Simulation summary

With r2SCAN meta-GGA, we obtain for the tetragonal (P42/nmc) phase of ZrO2 with cation-site Al on 3.12% of cation sites and anion-site Cl on 1.56% of anion sites (zero stress, one Zr31AlO63Cl special quasirandom structure (SQS)) (remark: not checked against measurements) a short lattice constant of the pseudocubic cell of 5.102 Å, a median of the three pseudocubic lattice parameters of 5.102 Å and a largest of the three pseudocubic cell lengths of 5.251 Å.
With GGA-PBEsol, we obtain for La-doped polar orthorhombic HfO2 (Pca2₁) with La on 6.25% of cation sites and charge-compensating vacancies on 1.56% of O sites (+2% biaxial strain relative to the polar phase's (111) plane, lowest-energy orientation for this phase, one Hf30La2O63 SQS cell) (remark: not checked against measurements) a short lattice constant of the pseudocubic cell of 5.088 Å, a median of the three pseudocubic lattice parameters of 5.119 Å and a largest of the three pseudocubic cell lengths of 5.302 Å.
With GGA-PBEsol, we obtain for antipolar Hf0.5Zr0.5O2 (orthorhombic, Pbca, No. 61) with site occupancies of 12.5% Ta (cation) and 6.25% N (anion) (zero stress, one Hf14Zr14Ta4O60N4 special quasirandom structure (SQS)) (remark: not checked against measurements) a short lattice constant of the pseudocubic cell of 4.988 Å, a median of the three pseudocubic lattice parameters of 5.052 Å and a largest of the three pseudocubic cell lengths of 5.217 Å.
With r2SCAN+rVV10, we obtain for polar orthorhombic (Pca21) HfO2 with Ce on 6.25% of the cation sites (+1% biaxial strain relative to the polar phase's (001) plane, lowest-energy orientation for this phase, one Hf30Ce2O64 SQS cell) (remark: not checked against measurements) a short lattice constant of the pseudocubic cell of 5.019 Å, a median of the three pseudocubic lattice parameters of 5.097 Å and a largest of the three pseudocubic cell lengths of 5.304 Å.
Calculations on antipolar orthorhombic (Pbca) HfO2 with Y on 12.5% of the cation sites and compensating vacancies on 3.12% of the O sites (clamped to the polar phase's (001) plane at 0% biaxial strain, in its own lowest orientation, one quasi-random Hf28Y4O62 cell) with GGA-PBEsol (remark: not checked against measurements) yield a short lattice constant of the pseudocubic cell of 5.055 Å, a median of the three pseudocubic lattice parameters of 5.100 Å and a largest of the three pseudocubic cell lengths of 5.239 Å.
With r2SCAN+rVV10, we obtain for antipolar orthorhombic (Pbca) Hf0.5Zr0.5O2 with Gd on 6.25% of the cation sites and compensating vacancies on 1.56% of the O sites (clamped to the polar phase's (001) plane at +2% biaxial strain, in its own lowest orientation, one quasi-random Hf15Zr15Gd2O63 cell) (remark: not checked against measurements) a short lattice constant of the pseudocubic cell of 4.956 Å, a median of the three pseudocubic lattice parameters of 5.159 Å and a largest of the three pseudocubic cell lengths of 5.374 Å.
Calculations on charge-compensated Ca-doped tetragonal ZrO2 (P42/nmc) with Ca on 6.25% of cation sites and vacancies on 3.12% of O sites (0% biaxial strain relative to the polar phase's (111) plane, lowest-energy orientation for this phase, one Zr30Ca2O62 SQS cell) with GGA-PBEsol (remark: not checked against measurements) yield a short lattice constant of the pseudocubic cell of 5.107 Å, a median of the three pseudocubic lattice parameters of 5.109 Å and a largest of the three pseudocubic cell lengths of 5.140 Å.
With r2SCAN+rVV10, we obtain for Hf0.25Zr0.75O2 + 6.25 at.% Al (cation basis), orthorhombic Pbca, antipolar, with 1.56% of O sites empty to balance the dopant charge (zero stress, one Zr23Hf7Al2O63 special quasirandom structure (SQS)) (remark: not checked against measurements) a short lattice constant of the pseudocubic cell of 5.010 Å, a median of the three pseudocubic lattice parameters of 5.069 Å and a largest of the three pseudocubic cell lengths of 5.219 Å.
With GGA-PBEsol, we obtain for antipolar ZrO2 (orthorhombic, Pbca, No. 61) with site occupancies of 6.25% La (cation) and 3.12% H (anion) (zero stress, one Zr30La2O62H2 special quasirandom structure (SQS)) (remark: not checked against measurements) a short lattice constant of the pseudocubic cell of 5.054 Å, a median of the three pseudocubic lattice parameters of 5.108 Å and a largest of the three pseudocubic cell lengths of 5.268 Å.
With r2SCAN+rVV10, we obtain for (Ca, Ta)-codoped t-HfO2 (P42/nmc) with dopants on 3.12% and 6.25% of cation sites, respectively (zero stress, one Hf29Ta2CaO64 special quasirandom structure (SQS)) (remark: not checked against measurements; the tetragonal cell is distorted, and is tetragonal only on average) a short lattice constant of the pseudocubic cell of 5.077 Å, a median of the three pseudocubic lattice parameters of 5.082 Å and a largest of the three pseudocubic cell lengths of 5.132 Å.
Calculations on antipolar orthorhombic (Pbca) Hf0.75Zr0.25O2 with uncompensated vacancies on 6.25% of the O sites (stress-free, one quasi-random Hf24Zr8O60 cell) with r2SCAN meta-GGA (remark: not checked against measurements) yield a short lattice constant of the pseudocubic cell of 5.017 Å, a median of the three pseudocubic lattice parameters of 5.042 Å and a largest of the three pseudocubic cell lengths of 5.235 Å.
Calculations on Hf0.5Zr0.5O2 + 6.25 at.% Lu (cation basis), orthorhombic Pbca, antipolar, with 1.56% of O sites empty to balance the dopant charge (-2% biaxial strain relative to the polar phase's (111) plane, lowest-energy orientation for this phase, one Hf15Zr15Lu2O63 SQS cell) with r2SCAN meta-GGA (remark: not checked against measurements) yield a short lattice constant of the pseudocubic cell of 5.001 Å, a median of the three pseudocubic lattice parameters of 5.072 Å and a largest of the three pseudocubic cell lengths of 5.219 Å.
Calculations on charge-compensated Sc-doped Hf0.75Zr0.25O2, space group Pbcn (No. 60), 6.25% cation-site doping, 1.56% of O sites vacant (zero stress, one Hf23Zr7Sc2O63 special quasirandom structure (SQS)) with r2SCAN meta-GGA (remark: not checked against measurements) yield a short lattice constant of the pseudocubic cell of 4.933 Å, a median of the three pseudocubic lattice parameters of 5.226 Å and a largest of the three pseudocubic cell lengths of 5.713 Å.
Calculations on non-polar orthorhombic (Pbcn) Hf0.5Zr0.5O2 with Sc on 6.25% of the cation sites and Cl on 3.12% of the anion sites (stress-free, one quasi-random Hf15Zr15Sc2O62Cl2 cell) with r2SCAN+rVV10 (remark: not checked against measurements) yield a short lattice constant of the pseudocubic cell of 4.978 Å, a median of the three pseudocubic lattice parameters of 5.226 Å and a largest of the three pseudocubic cell lengths of 5.721 Å.
With GGA-PBEsol, we obtain for HfO2 + 6.25 at.% Y (cation basis), orthorhombic Pbca, antipolar, with 1.56% of O sites empty to balance the dopant charge (0% biaxial strain relative to the polar phase's (001) plane, lowest-energy orientation for this phase, one Hf30Y2O63 SQS cell) (remark: not checked against measurements) a short lattice constant of the pseudocubic cell of 5.033 Å, a median of the three pseudocubic lattice parameters of 5.060 Å and a largest of the three pseudocubic cell lengths of 5.241 Å.
With r2SCAN+rVV10, we obtain for (Si, Ti):ZrO2, antipolar orthorhombic Pbca, Si/(all cations) = 6.25%, Ti/(all cations) = 6.25% (zero stress, one Zr28Si2Ti2O64 special quasirandom structure (SQS)) (remark: not checked against measurements) a short lattice constant of the pseudocubic cell of 4.983 Å, a median of the three pseudocubic lattice parameters of 5.072 Å and a largest of the three pseudocubic cell lengths of 5.205 Å.
With DFT-LDA, we obtain for polar orthorhombic (Pca21) ZrO2 with Sn on 6.25% of the cation sites (0% biaxial strain relative to the polar phase's (111) plane, lowest-energy orientation for this phase, one Zr30Sn2O64 SQS cell) (remark: not checked against measurements) a short lattice constant of the pseudocubic cell of 5.011 Å, a median of the three pseudocubic lattice parameters of 5.029 Å and a largest of the three pseudocubic cell lengths of 5.219 Å.
With r2SCAN meta-GGA, we obtain for non-polar orthorhombic (Pbcn) HfO2 with Y on 6.25% of the cation sites and Ta on 6.25% of the cation sites (clamped to the polar phase's (001) plane at -2% biaxial strain, in its own lowest orientation, one quasi-random Hf28Y2Ta2O64 cell) (remark: not checked against measurements) a short lattice constant of the pseudocubic cell of 4.941 Å, a median of the three pseudocubic lattice parameters of 5.150 Å and a largest of the three pseudocubic cell lengths of 5.760 Å.
Calculations on orthorhombic Pca2₁ Hf0.5Zr0.5O2 (-2% biaxial strain relative to the polar phase's (011) plane, lowest-energy orientation for this phase, one Hf16Zr16O64 SQS cell) with GGA-PBEsol (remark: not checked against measurements) yield a short lattice constant of the pseudocubic cell of 5.042 Å, a median of the three pseudocubic lattice parameters of 5.049 Å and a largest of the three pseudocubic cell lengths of 5.137 Å.
Calculations on antipolar orthorhombic (Pbca) ZrO2 with Ga on 6.25% of the cation sites and compensating vacancies on 1.56% of the O sites (clamped to the polar phase's (111) plane at +3% biaxial strain, in its own lowest orientation, one quasi-random Zr30Ga2O63 cell) with DFT-LDA (remark: not checked against measurements) yield a short lattice constant of the pseudocubic cell of 5.050 Å, a median of the three pseudocubic lattice parameters of 5.087 Å and a largest of the three pseudocubic cell lengths of 5.241 Å.
With r2SCAN meta-GGA, we obtain for non-polar orthorhombic (Pbcn) ZrO2 with Se on 6.25% of the anion sites (fully relaxed Zr32O60Se4 supercell) (remark: not checked against measurements) a short lattice constant of the pseudocubic cell of 5.143 Å, a median of the three pseudocubic lattice parameters of 5.229 Å and a largest of the three pseudocubic cell lengths of 5.761 Å.
Calculations on (Ge, Ce):ZrO2, antipolar orthorhombic Pbca, Ge/(all cations) = 6.25%, Ce/(all cations) = 6.25% (zero stress, one Zr28Ge2Ce2O64 special quasirandom structure (SQS)) with r2SCAN+rVV10 (remark: not checked against measurements) yield a short lattice constant of the pseudocubic cell of 5.049 Å, a median of the three pseudocubic lattice parameters of 5.092 Å and a largest of the three pseudocubic cell lengths of 5.249 Å.
Calculations on Ga-doped polar orthorhombic Hf0.5Zr0.5O2 (Pca2₁) with Ga on 12.5% of cation sites and charge-compensating vacancies on 3.12% of O sites (-2% biaxial strain relative to the polar phase's (001) plane, lowest-energy orientation for this phase, one Hf14Zr14Ga4O62 SQS cell) with GGA-PBEsol (remark: not checked against measurements) yield a short lattice constant of the pseudocubic cell of 4.913 Å, a median of the three pseudocubic lattice parameters of 5.139 Å and a largest of the three pseudocubic cell lengths of 5.264 Å.
With r2SCAN meta-GGA, we obtain for (Al, Mo):HfO2, antipolar orthorhombic Pbca, Al/(all cations) = 6.25%, Mo/(all cations) = 3.12% (zero stress, one Hf29Al2MoO64 special quasirandom structure (SQS)) (remark: not checked against measurements) a short lattice constant of the pseudocubic cell of 4.977 Å, a median of the three pseudocubic lattice parameters of 5.046 Å and a largest of the three pseudocubic cell lengths of 5.200 Å.